{"compound": "CuGaF4", "space_group": "R-3m", "method": "PBEsol", "enthalpy of formation [eV atom⁻¹]": -1.8}
{"compound": "VZrN2", "space_group": "P-6m2", "method": "MACE-MPA-0 (machine-learned potential)", "elastic stiffness constant C44 [GPa]": 93.66, "Poisson's ratio νH in the Hill approximation": 0.270, "longitudinal sound velocity vl (polycrystalline) [km s⁻¹]": 7.369, "polycrystalline transverse sound velocity [km s⁻¹]": 4.134, "elastic Debye temperature θD [K]": 628.3}
{"compound": "B3PAsSb", "space_group": "P3m1", "method": "PBEsol", "D_calc [g/cm3]": 5.023, "average nearest-neighbor distance ⟨dNN⟩ [Å]": 2.043, "a-axis length [Å]": 3.431, "c lattice constant [Å]": 8.436, "average nearest-neighbor distance at the 4-coordinate B site [Å]": 2.106}
{"compound": "CoRhMoW", "space_group": "Pmmm", "system": "under 7.5 GPa", "method": "PBE", "a-axis length [Å]": 3.811, "unit cell dimension b [Å]": 3.786, "c lattice constant [Å]": 3.777, "D_calc [g/cm3]": 13.45, "average nearest-neighbor distance ⟨dNN⟩ [Å]": 2.674, "average nearest-neighbor distance at the 12-coordinate W site [Å]": 2.681}
{"compound": "HfNb2TiSi8", "space_group": "Amm2", "method": "r²SCAN", "remark": "doubtful: it includes the strain energy of another functional's geometry", "enthalpy of formation [eV atom⁻¹]": -0.5}
{"compound": "SnCdAs2", "space_group": "P3m1", "system": "under 3 GPa", "method": "r²SCAN", "average DOS within approximately ±0.2 eV of the Fermi level [states/eV per atom]": 0.143}
{"compound": "B2NP", "space_group": "P-6m2", "system": "at 2 GPa", "method": "PBE+D3(BJ)", "average electron effective mass [m0]": 0.10}
{"compound": "Pb2KSbF2", "space_group": "P-6m2", "system": "under 2 GPa", "method": "PBEsol", "a-axis length [Å]": 3.899, "c lattice constant [Å]": 10.59, "D_calc [g/cm3]": 7.306, "average nearest-neighbor distance ⟨dNN⟩ [Å]": 2.819, "average nearest-neighbor distance at the 6-coordinate Sb site [Å]": 3.011}